Hg<sub>In</sub> in InSb<sub>3</sub>SeTe<sub>5</sub> in R3m (1/4 substitution) was studied in vdW-DF2, where its density of states within about 0.4 eV of the Fermi level equals 0.259 states/eV per atom.
Within r²SCAN, neutral Vac<sub>Ta</sub> (8-fold site) in Al<sub>2</sub>RhRu<sub>2</sub>Ta in P4mm (periodic cell with 48 atoms) is found to have a density of states within about 0.4 eV of the Fermi level of 0.634 states/eV per atom.
Sc<sub>Ta</sub> in GaTa<sub>2</sub>C MAX phase (1/16 substitution) was studied in r2SCAN+rVV10, where its density of states within about 0.4 eV of the Fermi level equals 0.320 states/eV per atom.
Within r2SCAN+SOC, Ti<sub>5</sub>Ge<sub>3</sub> in P6<sub>3</sub>/mcm is found to have a density of states within about 0.4 eV of the Fermi level of 0.670 states/eV per atom.
Neutral Vac<sub>Co</sub> in Al<sub>3</sub>CoTa<sub>2</sub> in R-3m (periodic cell with 24 atoms) was studied in PBEsol, where its density of states within about 0.4 eV of the Fermi level equals 0.792 states/eV per atom.
Within PBEsol, Al<sub>3</sub>CoMn<sub>2</sub> in P4/mmm is found to have a density of states within about 0.4 eV of the Fermi level of 0.523 states/eV per atom, a spin polarisation near the Fermi level of -26.25 % and a largest spin moment on one atom of 2.274 μB.
Within BEEF-vdW, neutral Vac<sub>In</sub> in Sn<sub>2</sub>InNi<sub>3</sub> in P6/mmm (periodic cell with 36 atoms) is found to have a density of states within about 0.4 eV of the Fermi level of 0.526 states/eV per atom.
Within r2SCAN+SOC, In<sub>Al</sub> in BiAlLa<sub>6</sub> in P4/mmm (1/4 substitution) is found to have a density of states within about 0.4 eV of the Fermi level of 1.175 states/eV per atom.
Bi substituting for Mn in MnAl in P4/mmm (12.5% Bi) was studied in PBEsol, where its density of states within about 0.4 eV of the Fermi level equals 0.631 states/eV per atom, its spin polarisation near the Fermi level equals -25.29 %, its net spin moment of the cell equals 15.86 μB and its largest spin moment on one atom equals 2.457 μB.
Within HSE06, Fe<sub>Ni</sub> in Ni<sub>2</sub>As in Fm-3m (1/16 substitution) (remark: doubtful: the cells may be in different spin or electronic states, so their differences needn't come from the stated change) is found to have a density of states within about 0.4 eV of the Fermi level of 0.319 states/eV per atom.
Neutral Y<sub>i</sub> in Al<sub>4</sub>Ga<sub>2</sub>PdY in P4/mmm (periodic cell with 32 atoms) was studied in PBEsol, where its density of states within about 0.4 eV of the Fermi level equals 0.359 states/eV per atom.
Within r2SCAN+rVV10, NbSe2 in P63/mmc is found to have a density of states within about 0.4 eV of the Fermi level of 0.602 states/eV per atom.
CoRuVSi<sub>3</sub> in R3m was studied in HSE12s, where its density of states within about 0.4 eV of the Fermi level equals 0.347 states/eV per atom.
W<sub>2</sub>K<sub>4</sub>OCl<sub>10</sub> in Fmmm was studied in LDA, where its density of states within about 0.4 eV of the Fermi level equals 0.608 states/eV per atom.
Neutral Vac<sub>Ag</sub> (site 4 of 7) in AlAg<sub>14</sub>Mg in Amm2 (periodic cell with 32 atoms) was studied in PBEsol (remark: doubtful), where its density of states within about 0.4 eV of the Fermi level equals 0.306 states/eV per atom.
A neutral Co vacancy in YMnCo4 in F-43m (24-atom cell) was studied in HSE06, where its density of states within about 0.4 eV of the Fermi level equals 0.391 states/eV per atom, its spin polarisation near the Fermi level equals -9.40 % and its largest spin moment on one atom equals 4.197 μB.
Within SCAN, neutral Vac<sub>Pd</sub> (next to 8 Pd and 4 Sc) in Pd<sub>6</sub>ScMg in P4/mmm (periodic cell with 32 atoms) is found to have a density of states within about 0.4 eV of the Fermi level of 0.749 states/eV per atom.
Si<sub>C</sub> (site 2 of 3) in Zr<sub>7</sub>C<sub>3</sub>N<sub>4</sub> in Cm (1/9 substitution) was studied in HSE06, where its density of states within about 0.4 eV of the Fermi level equals 0.202 states/eV per atom.
W<sub>Y</sub> in alpha-yttrium dicarbide (1/16 substitution) was studied in HSEsol, where its density of states within about 0.4 eV of the Fermi level equals 0.205 states/eV per atom.
Neutral Au<sub>i</sub> in Sn<sub>3</sub>Au in C2 (periodic cell with 32 atoms) was studied in vdW-DF-cx, where its density of states within about 0.4 eV of the Fermi level equals 0.424 states/eV per atom.
Within PBEsol, IrCs<sub>2</sub>FCl<sub>5</sub> in I4mm is found to have a density of states within about 0.4 eV of the Fermi level of 0.612 states/eV per atom, a spin polarisation near the Fermi level of -39.82 % and a largest spin moment on one atom of 0.486 μB.
ThZn4 in I4/mmm was studied in r2SCAN+SOC, where its density of states within about 0.4 eV of the Fermi level equals 0.498 states/eV per atom.
Zn substituting for Pt (site 1 of 4) in WPt9In2 in P4/mmm (11.1% Zn) was studied in r2SCAN-L, where its density of states within about 0.4 eV of the Fermi level equals 0.651 states/eV per atom.
ZrHf<sub>2</sub>N in Pnna was studied in r2SCAN+SOC, where its density of states within about 0.4 eV of the Fermi level equals 0.569 states/eV per atom.